Computed values

rev-vdW-DF2 run on Hf₂VS₂Se₄ (space group Cm), (001) biaxial strain, ε = +1% finished: calculated band gap = 0.00 eV
r²SCAN run on In4Ga2N3As3 (space group P-4m2) finished: volume = 19.7 Å³ per atom